Calculated properties

formula & space group & system & theory & remark & result \\
\hline
monoclinic ordered NiGe₀.₅Si₀.₅ & P2₁/m & (010) surface, 5.1 Å thick layer & GGA-PBE & - & DOS near E_F (about ±0.2 eV) 0.545 states/eV per atom \\
monoclinic ordered WSe₁.₂₅Te₀.₇₅ & Cm & point defect Cl_Se (site 4 of 5), site fraction 1/10 & PBE+D3(BJ) & - & unit-cell edge length a 27.11 Å; unit-cell edge length b 3.346 Å; c 5.793 Å; average distance from the dopant site to its 3 nearest neighbors 2.503 Å; relative change in volume per atom -0.537 % \\
monoclinic ScLuGd₂O₆ & P2₁/c & - & SevenNet-l3i5 (machine-learned potential) & - & polycrystalline shear wave velocity 2.969 km/s; Debye temperature Θ_D from the average sound velocity 416.4 K \\
RhTe2 & Pa-3 & As substituting for Te, 1 in 16 & AM05 & doubtful: it includes the strain energy of another functional's geometry & energy of substitution -0.04 eV \\